Simulation summary

According to PBE0@PBE, alpha-quartz O2Si(0001) surface (P3_221, trigonal) (5.5 Å film) has a calculated energy gap of 6.28 eV. When bulk O2Si (quartz, P3121) is measured, the band gap is 9.0 eV (approximate).